Computed values

RPBE//r²SCAN+rVV10 run on TiN(111) covered by a complete O layer continuing the N sublattice, with H on one third of the O atoms, reaction O-H* + WF6 → O-WF5* + HF, in-plane cell area 0.93 nm² (remark: not checked against measurements) finished: energy of the adsorbed products relative to the separated reactants = 0.68 eV, ΔE_rxn (separated reactants → separated products) = 0.69 eV, desorption energy of the gaseous by-product = 0.00 eV
HSE06-D3(BJ)//r²SCAN+rVV10 run on otherwise H-covered AlN(0001), reaction NH2* + H* → NH3(g) (recombinative desorption) at two neighbouring top atoms (Al-NH2 and Al-H), H on three top atoms in four, 1.00 nm² cell (remark: not checked against measurements; the path was followed in a higher electronic state; the surface rearranged as it relaxed) finished: reaction energy (to the adsorbed products, before desorption) = 1.87 eV, desorption energy of the gas-phase product = 2.40 eV
rev-vdW-DF2 run on CCHC* dissociation into CHC* and C* on Ir(211) (remark: not checked against measurements) finished: reaction energy for separately adsorbed reactants and products = -0.47 eV
RPBE//r²SCAN+rVV10 run on H-terminated Si(111) (one H per surface Si atom), etch step (*Si)Si(OH)3 + H2O(g) + NH3(g) → *SiH + NH3(g) + Si(OH)4(g) (H2O breaking the last Si-Si back bond, with NH3 as the proton's relay; once the site has reacted with 2 H2O), A_cell = 1.15 nm² (remark: not checked against measurements; may include the relief of strain in an etched pit) finished: ΔE (separated reactants → separated products) = -1.84 eV, ΔE (separated reactants → adsorbed products) = -1.57 eV, total desorption energy of the two gaseous products = -0.27 eV
HSE06-D3(BJ)//r²SCAN+rVV10 run on W native oxide, modeled as a-WO3 with 4.1 OH/nm², reaction O-H* + HfCl4 → O-HfCl3* + HCl, in-plane cell area 1.46 nm² (remark: not checked against measurements; one patch of a glass that a learned potential made) finished: energy of the adsorbed products relative to the separated reactants = -1.09 eV, ΔE_rxn (separated reactants → separated products) = -0.87 eV, desorption energy of the gaseous by-product = 0.22 eV
r²SCAN+rVV10//rev-vdW-DF2 run on reaction Ni(CH3CH(CH2)CH3)Cl* → NiCl* + CH3CH(CH2)CH3* on Al/Ni-terminated NiAl(110) (remark: this method puts whole depositions too far uphill) finished: reaction energy for separately adsorbed reactants and products = 0.54 eV
optB88-vdW//r²SCAN+rVV10 run on pristine Cu(111), reaction [C6H6N]* + Hf(OiPr)4 → OiPr* + [C6H6N]Hf(OiPr)3 (Hf(OiPr)4 = tetraisopropoxohafnium) at a full inhibitor layer of aniline (bound by aniline → C6H6N* + ½ H2; 5.4 per nm²), in-plane cell area 1.48 nm² (remark: not checked against measurements; a surface atom is drawn up, over an unknown barrier) finished: energy of the adsorbed products relative to the separated reactants = 0.11 eV, ΔE_rxn (separated reactants → separated products) = 2.13 eV
RPBE//rev-vdW-DF2 run on surface reaction CF2C(O)CHC(CF3)O_ads → CF3C(O)CHC(CF)O_ads + F_ads on single-crystal Ru(0001) (remark: not checked against measurements) finished: reaction energy for separately adsorbed reactants and products = -0.27 eV
RPBE//rev-vdW-DF2 run on COH* dissociation into OH* and C* on Mo(111) (remark: not checked against measurements) finished: reaction energy for separately adsorbed reactants and products = -1.22 eV
RPBE//rev-vdW-DF2 run on step in which adsorbed CHCHCO and adsorbed O react to give adsorbed CCHCO and adsorbed OH on Ni(111) (remark: not checked against measurements) finished: reaction energy for separately adsorbed reactants and products = 0.32 eV
optB88-vdW//rev-vdW-DF2 run on reaction Rh(MeCp)* + O* → Rh(cyclo[C(CH2)CHCHCHCH])* + OH* on Rh(111) (remark: this method puts whole depositions too far uphill) finished: reaction energy for separately adsorbed reactants and products = 0.18 eV
optB88-vdW//r²SCAN+rVV10 run on non-crystalline HfO2 with 6.7 surface OH groups per square nanometer, reaction aniline → aniline* (which only swaps a proton with the surface), in-plane cell area 1.19 nm² (remark: not checked against measurements; one patch of a glass that a learned potential made; other bonds change too; the step only swaps a proton, and leaves the molecule whole) finished: energy of the adsorbed products relative to the separated reactants = -1.39 eV
rev-vdW-DF2 run on the reaction AlClI* → AlI* + Cl* on Al/Ir-terminated IrAl(110) (remark: this method puts whole depositions too far uphill) finished: reaction energy for separately adsorbed reactants and products = 0.31 eV
RPBE//rev-vdW-DF2 run on decomposition AlBrCl* → AlCl* + Br* over Al-terminated γ-TiAl(110) (remark: this method puts whole depositions too far uphill) finished: reaction energy for separately adsorbed reactants and products = 0.17 eV
HSE06-D3(BJ)//r²SCAN+rVV10 run on non-crystalline SiO2 with 4.1 surface OH groups per square nanometer, reaction O-H* + Ru(EtCp)2 → O-Ru(EtCp)* + EtCpH (Ru(EtCp)2 = bis(ethylcyclopentadienyl)ruthenium) at a full inhibitor layer of butyl(dimethylamino)dimethylsilane (bound by SiMe2(nBu)(NMe2) + H* → SiC6H15* + C2H7N; 2.1 per nm²), less one molecule per cell,, in-plane cell area 1.45 nm² (remark: not checked against measurements; one patch of a glass that a learned potential made; the slab has a lower form) finished: energy of the adsorbed products relative to the separated reactants = 0.68 eV
r²SCAN+rVV10//rev-vdW-DF2 run on conversion of TaI2* + H* to TaI* + HI* on the N termination of ε-TaN(10-11) (remark: this method puts whole depositions too far uphill) finished: reaction energy for separately adsorbed reactants and products = 2.49 eV
PBE0-D3(BJ) on r²SCAN+rVV10 geometries run on a-In2O3, reaction In-O + HF → In-F + H-O of one molecule with one In-O bond, lowest obtained in a survey of bonds of the same type (remark: the same calculation in r2SCAN+rVV10 missed its lab check on reaction energies; a learned potential made the glass; the search is unsure in glasses with a metal; the attacked bond doesn't fully break) finished: energy of reaction from the separated gas molecule and glass, negative when energetically favored = -1.24 eV
r²SCAN+rVV10//rev-vdW-DF2 run on the reaction H2O* + Cl* → HCl* + OH* on Al/Co-terminated CoAl(110) (remark: not checked against measurements; the slab's lower magnetic state isn't used) finished: reaction energy for separately adsorbed reactants and products = 0.86 eV
RPBE//rev-vdW-DF2 run on CH3CHCHC(CH3)O(ads) → CH3CCHC(CH3)O(ads) + H(ads) on RhAl(110) with mixed Al/Rh termination (remark: not checked against measurements) finished: reaction energy for separately adsorbed reactants and products = 0.29 eV
r²SCAN+rVV10 run on W(110) bearing 8.0 terrace F per nm², etch step *WOF + *F → WOF2(g) (the W is an adatom, and takes F from the terrace), 1.13 nm² slab cell (remark: not checked against measurements) finished: E_rxn to the adsorbed product (lowest-energy configuration found) = 0.03 eV
RPBE//rev-vdW-DF2 run on the reaction CH2NH* → CH2N* + H* on Si-terminated Mo5Si3(110) (remark: not checked against measurements) finished: reaction energy for separately adsorbed reactants and products = -0.03 eV
rev-vdW-DF2 run on CNH_ads → CN_ads + H_ads on silicon-terminated TaSi2(10-12) (remark: not checked against measurements; the surface itself rearranges) finished: reaction energy for separately adsorbed reactants and products = 0.28 eV
rev-vdW-DF2 run on the reaction SiHI* → SiI* + H* on Si-terminated CoSi2(111) (remark: not checked against measurements) finished: reaction energy for separately adsorbed reactants and products = -0.14 eV
rev-vdW-DF2 run on decomposition of adsorbed MoO(NH2)Cl to adsorbed MoOCl and NH2 over the Mo/N-terminated (001) surface of β-Mo2N (remark: this method puts whole depositions too far uphill) finished: reaction energy for separately adsorbed reactants and products = 0.01 eV